Computed values

| compound | symmetry | case | theory | remark | result |
|---|---|---|---|---|---|
| 2H-aluminum nitride | - | Mg_Al–C_N pair, charge -1, spin 1/2, about C3v symmetry, nucleus: Al with 4 N at 1.90 to 1.93 Å, 2.82 Å from the atom with the most spin | DD-PBE0 on HSE06 geometries | - | quadrupole coupling eQVzz/h of ²⁷Al 4.03 MHz; net spin on the atom (in its Voronoi cell) 0.005 electrons |
| α-alumina | R3̄c | La_Al–C_O pair, charge +1, spin 1/2, about C1 symmetry, nucleus: Al with 6 O at 1.83 to 2.03 Å, 2.53 Å from the atom with the most spin | r2SCAN on HSE06 geometries | this charge is never the stable one; the sign means little, as η is near 1 | quadrupole coupling eQVzz/h of ²⁷Al 2.04 MHz |